Calculated properties

1. gaseous Mg(vinyl)2⁺, doublet, cation of: divinylmagnesium: ωB97X-D3(BJ) zero point energy (ZPE) 2.180 eV
2. gaseous BH(NMe2)2, name: bis(dimethylamino)borane: ωB97X-D3(BJ) zero point energy (ZPE) 4.921 eV
3. gaseous OsH2⁻, quartet, anion of: osmium dihydride: ωB97X-D3(BJ) zero point energy (ZPE) 0.225 eV
4. gaseous Si(O)Me2⁻, doublet, anion of: dimethyloxosilicon: ωB97X-D3(BJ) zero point energy (ZPE) 2.053 eV